Simulation summary

formula  space group  functional  result
Ni2AlP  P2_1/c  r²SCAN  ω_p 3.74 eV; root mean square (RMS) electron velocity on the Fermi surface 4.81 ×10⁵ m/s; electrical resistivity times electron MFP 17.4 ×10⁻¹⁶ Ω m²; lowest Drude plasma frequency 3.44 eV; ω_p,max 4.24 eV; ρλ product along the best axis 13.6 ×10⁻¹⁶ Ω m²
RbFe(SO4)2  P-3  r2SCAN+U  average volume of rubidium atoms by Bader partitioning 26.4 Å3; average volume of iron atoms by Bader partitioning 7.5 Å3; average volume of sulfur atoms by Bader partitioning 3.5 Å3; average volume of oxygen atoms by Bader partitioning 15.6 Å3
FrH4I3  C2/m  r2SCAN+rVV10 shifted to the HSE06 gap  long-wavelength index of refraction 2.12; high-frequency relative permittivity 4.51; refractive index at 589 nm 2.55; static electronic birefringence 1.107; double refraction for 589 nm light 1.943; direct absorption onset at α = 1 μm⁻¹ 2.62 eV
La2TiPt4Sn3  P-4m2  r²SCAN  magnitude of m_s(Ti) with SOC 0.66 μ_B
LaCo3Cr4O12  Im-3  r2SCAN+U  valence-band separation E_v1 − E_v2 within the VBM spin channel 0.00 eV
RbK2Tb(PO4)2  P-3m1  r²SCAN  V/N 15.4 Å^3/atom
Mg7InSn2  I4/mmm  r²SCAN  real part of the relative permittivity at 633 nm 12; ε_2 at 633 nm 39
ZrTi4Ir5  P4/mmm  r²SCAN  ω_p 4.38 eV; root mean square (RMS) electron velocity on the Fermi surface 3.97 ×10⁵ m/s; electrical resistivity times electron MFP 11.5 ×10⁻¹⁶ Ω m²; lowest Drude plasma frequency 4.15 eV; ω_p,max 4.49 eV; ρλ product along the best axis 10.9 ×10⁻¹⁶ Ω m²